DFT results

When Mn3CoNi2 (space group P4/mmm) is calculated with DFT (r2SCAN), the volumetric mass density is 7.77 g/cm³, the energy relative to competing phases is 9 meV per atom, the energy of cohesion is 4.23 eV atom⁻¹ and the total density of states (TDOS) at E_F is 0.16 per eV per atom. We ran r2SCAN+rVV10 with HSE06 band edges on Fm-3m CaF2(110) on F-43m SiGe(110) and found that its VBO (CaF₂ relative to SiGe) is -6.88 eV and its CBO (CaF₂ relative to SiGe) is 1.60 eV. When a film of RuO₂(110) on tetragonal PbTiO₃(100) is calculated with r2SCAN+rVV10 (remark: this method failed a lab check: work of separation), the work of separation (WoS) is 1.47 J/m². When μ-Ta₆Ni₇ is calculated with DFT (r2SCAN), the misfit strain for the best symmetry-preserving match to GaN(0001) is 14.2 %, the smallest commensurate supercell area on GaN(0001) with strain ≤ 2% is 61 Å², the in-plane strain for the best simple symmetry-conserving match to (0001)-oriented GaN is 14.2 % and the ε_misfit on GaN(0001) (best simple lattice match) is 14.2 %. When the RbSmO₂(0001)/CaSc₂O₄(100) interface is calculated with r2SCAN+rVV10 with HSE06 band edges (remark: 4f levels left out), the VBO (RbSmO₂ relative to CaSc₂O₄) is 0.390 eV and the CBO (RbSmO₂ relative to CaSc₂O₄) is 0.0788 eV. When Ge/Si0.6875Ge0.3125 on Si0.375Ge0.625(001) is calculated with HSE06 with spin–orbit coupling, the CBO (Si₀.₆₈₇₅Ge₀.₃₁₂₅ relative to Ge) is -0.450 eV, the VBO (Ge relative to Si₀.₆₈₇₅Ge₀.₃₁₂₅) is 0.570 eV, the calculated bandgap of Ge is 0.695 eV and the calculated bandgap of Si₀.₆₈₇₅Ge₀.₃₁₂₅ is 0.814 eV. When F-43m ZnS(110) on Cmcm CaPtO3(110) is calculated with r2SCAN+rVV10 with HSE06 band edges, the VBO (ZnS relative to CaPtO₃) is -0.782 eV and the CBO (ZnS relative to CaPtO₃) is -0.487 eV. When YSi on SiGe(110) is calculated with r2SCAN with HSE06 band edges, the Schottky barrier to the conduction band is 0.707 eV and the Schottky barrier to the valence band is 0.327 eV. When C2/m Ga2O3(100) on R-3m LiRhO2(10-14) is calculated with r2SCAN+rVV10, the work of separation (WoS) is 2.51 J/m², the shortest distance across the interface is 1.98 angstrom and the dipole potential step across the interface is 0.236 eV. We ran r2SCAN+rVV10 on a film of CoB(210) on perovskite CaSnO₃(010) and found that its shortest distance across the interface is 1.45 angstrom and its dipole potential step across the interface is 0.623 eV. When Pmn21 Ag3AsS4(110) on P21/m TiS3(001) is calculated with r2SCAN+rVV10 with HSE06 band edges, the VBO (Ag₃AsS₄ relative to TiS₃) is 0.0387 eV and the CBO (Ag₃AsS₄ relative to TiS₃) is 0.541 eV. We ran DFT (r2SCAN) on the (201) surface of olivine-type Cd2GeO4 (space group Pnma) and found that its surface energy is 1.00 J/m². We ran DFT (r2SCAN) on Al3 Co1 Ni2 Y3 (space group P-62m) and found that its mass of Mg taken up in step 1 relative to initial sample mass is 2.1 %. We ran r2SCAN+rVV10 on a film of MgF₂(100) on GeF₂(011), lattice match 2 and found that its work of separation (WoS) is 0.457 J/m², its shortest distance across the interface is 2.01 angstrom and its dipole potential step across the interface is 1.05 eV. When the BaZnF₄(010)/LaScO₃(001) interface is calculated with r2SCAN+rVV10 with HSE06 band edges, the VBO (BaZnF₄ relative to LaScO₃) is -2.67 eV and the CBO (BaZnF₄ relative to LaScO₃) is -1.34 eV. We ran r2SCAN+rVV10 on a film of Al(100) on 4H SiC(10-10) (remark: this method failed a lab check: work of separation) and found that its work of separation (WoS) is 2.91 J/m².